Crystal, Space group, observed, Method, Density [g/cm³], Energy above competing phases [meV/atom], Cohesive energy [eV/atom]
1T-VCl2, P-3m1, "density 3.09 g/cm³ (hexagonal), cohesive energy 3.98 eV per atom (heats of formation)", r2SCAN+rVV10, 3.20, -192, 4.29